[ωB97M-V/C-PCM//B3LYP-D4] the aqueous oxidation of the Si-H bond of SiH(OH)2-H by HO2⁻, 3 further explicit waters, etchant at 1 mol/L, multistep oxidation (remark: this method missed its lab check; probably too high, as this functional overestimates saddles with a long O-O bond): maximum Gibbs energy rise from the reactants or any minimum to a later transition state at 25 °C = 62.8 kJ/mol, log₁₀(k_TST/s⁻¹) per bond (25 °C, [etchant] = 1 M) = 1.8
[ωB97M-V/C-PCM//B3LYP-D4] breaking of the Si-N bond of the SiN_x model cluster Si(NHSiH3)2(NH2)-NH2 by the HF/H3O⁺ pair in water, cluster + 3 explicit waters, 1 mol dm⁻³ etchant as a preassociated complex, alternative path no. 2, associative (remark: this method missed its lab check; rough, as a constrained structure stands in for a saddle; ωB97M-V's Si-N barriers are far below those from measured etch rates): maximum Gibbs energy rise from the reactants or any minimum to a later transition state at 25 °C = 27.5 kJ/mol
[ωB97M-V/C-PCM//B3LYP-D4] the aqueous cleavage of the Si-O bond of Si(OH)2F-OSi(OH)3 (a cluster model of SiO2) by HF, no further explicit waters, etchant at 1 mol/L, an alternative to the lowest path found, associative path (remark: this method missed its lab check): maximum Gibbs energy rise from the reactants or any minimum to a later transition state at 25 °C = 104.7 kJ/mol
[PBE0-D3(BJ)/SMD//B3LYP-D4] O-O-bond-conserving cleavage of the Si-N bond of Si(NHSiH3)2(NH2)-NH2 by anionic HO2⁻ in water (cluster model of silicon nitride), 3 additional explicit water molecules, 1 M etchant, associative mechanism (remark: this method missed its lab check; ωB97M-V's Si-N barriers are far below those from measured etch rates): maximum Gibbs energy rise from the reactants or any minimum to a later transition state at 25 °C = 38.5 kJ/mol, log₁₀(k_TST/s⁻¹) per bond (25 °C, [etchant] = 1 M) = 6.1
[PBE0-D3(BJ)/SMD//B3LYP-D4] cleavage of the Zr–O bond of Zr(OSiH3)2(OH)–OSiH3, a molecular model of zirconium silicate, by HF together with H3O⁺ in water, pathway via initial coordination of the entering group to the metal, an alternative to the lowest one located, 3 additional explicit waters, preassembled etchant at 1 mol/L (remark: this method missed its lab check; the metal has fewer neighbors than in many solids, so may react far more easily than its film; the metal may hold too few waters; ωB97M-V's barriers on metals are below measured ones; forms with a further bridge, which can be much lower, were left out): maximum Gibbs energy rise from the reactants or any minimum to a later transition state at 25 °C = 36.3 kJ/mol
[LC-ωPBE-D3(BJ)/SMD//B3LYP-D4] combined attack of H3PO4 and H3O⁺ on B(OH)F–OSi(OH)3 with B–O bond rupture in water (molecular model of borosilicate glass), explicit solvation by 3 extra waters, 1 molar etchant in preassociated form, associative channel, distinct from the lowest channel identified (remark: this method missed its lab check): maximum Gibbs energy rise from the reactants or any minimum to a later transition state at 25 °C = 62.3 kJ/mol
[ωB97M-V/SMD//B3LYP-D4] Al–N bond cleavage in Al(OH)2(H2O)-NH2 (a cluster model of AlN) by OH⁻ in aqueous solution, hydrolysis in 1 M etchant with 3 extra explicit solvent waters (remark: this method missed its lab check; the metal has fewer neighbors than in many solids, so may react far more easily than its film; the metal may hold too few waters; ωB97M-V's barriers on metals are below measured ones): maximum Gibbs energy rise from the reactants or any minimum to a later transition state at 25 °C = 3.9 kJ/mol, log₁₀(k_TST/s⁻¹) per bond (25 °C, [etchant] = 1 M) = 12.1
[r2SCAN-D4/SMD//B3LYP-D4] wet-chemical scission of the titanium silicate model compound Ti(OSiH3)2(OH)–OSiH3 at its Ti–O bond by aqueous H2O2 along a pathway that conserves the O–O bond, 3 extra explicit H2O, [etchant] = 1 M, incoming ligand coordinates to the metal first (remark: this method missed its lab check; the metal has fewer neighbors than in many solids, so may react far more easily than its film; the metal may hold too few waters; ωB97M-V's barriers on metals are below measured ones; forms with a further bridge, which can be much lower, were left out): maximum Gibbs energy rise from the reactants or any minimum to a later transition state at 25 °C = 21.5 kJ/mol, log₁₀(k_TST/s⁻¹) per bond (25 °C, [etchant] = 1 M) = 9.0